Computed values

At the PBE0-D3(BJ) level, gaseous Ti(NMe2)4(NHMe2) shows a shortest Ti-N distance (centre to ligand) of 1.889 Å, a longest Ti-N distance (centre to ligand) of 3.794 Å, an intrinsic atomic orbital charge on the central Ti of 1.33 e and a Bader charge on the central Ti of 2.12 e.